Simulation summary

LDA predicts that VSeTe [#164] (ordered, space group P-3m1, 10% unlike pairs) (remark: doubtful: it includes the strain energy of another functional's geometry) has a ΔE relative to the P-6m2 ordered structure (30% unlike pairs) of -12.37 meV atom⁻¹.
r²SCAN+rVV10 gives WSSe [P-6m2] (P-6m2 order with 5% unlike pairs) (remark: doubtful: it includes the strain energy of another functional's geometry) a ΔE relative to the P-6m2 ordered structure (30% unlike pairs) of -1.005 meV atom⁻¹.
PBE+D3(BJ) predicts that Ga2TeSe [#156] has a ΔE relative to the P-6m2 ordered structure (30% unlike pairs) of 0.199 meV atom⁻¹.